Simulation summary

The (100) surface of K2MnI5 (I4mm) (4.2 Å film) was studied in vdW-DF, where its IP equals 5.64 eV.
Within HSE06 hybrid DFT, a neutral Sb vacancy in CaCuSb (P63/mmc) (24-atom cell) is found to have a near-Fermi-level density of states (DOS, window half-width ≈ 0.4 eV) of 0.147 states/eV per atom.